At the PBE+D3(BJ) level, AlB5As6 (Amm2) (at 1 GPa) shows an atomic volume of 18 A^3/atom.
According to PBEsol, Ni₃Cd₃Te₄ (Pm) (-0.8% biaxial strain parallel to (010)) has an atomic volume of 22 A^3/atom.